* H-terminated Si(111) (apart from the reaction site), band of the antisymmetric P-H stretch of PH2 bonded to Si (one mode per cell) at the reacting site after the step PH3(g) → PH2* + H* (at two neighbouring top atoms (bare Si and bare Si)), cell covering 1.2 square nanometres: GGA-PBEsol (remark: not checked against measurements; the product may have lower forms; rough, from few k-points) infrared intensity (per cell, summed over both in-plane directions) 29 km/mol
* amorphous SiO2 surface with 4.1 OH groups per nm², band of the rock of CH3 bonded to Si (the 2nd highest in wavenumber of 3 such; one mode per cell) at the reacting site after the step O-H* + SiMe3(NMe2) → O-SiMe2(NMe2)* + CH4, cell covering 1.5 square nanometres: r2SCAN+rVV10 (remark: not checked against measurements; one small patch, and a learned potential made the glass; noisy force constants; the product may have lower forms) infrared intensity (per cell, field normal to the surface) 1.6 km/mol